[PBEsol] Sr4Ag in Fdd2: density of states within about 0.2 eV of the Fermi level = 0.918 states/eV per atom
[r2SCAN] Y6RuSb2 in P-62m, no. 189, (10-10)-oriented surface, t_film = 21.1 Å: density of states within about 0.2 eV of the Fermi level = 0.902 states/eV per atom